Computed values

[r²SCAN] Ge3Si4C3 (space group Cm), +1.5% biaxial strain in the (100) plane: longest C bond length in the first coordination shell = 2.084 angstrom, strain component in the direction normal to (100) = -0.950 %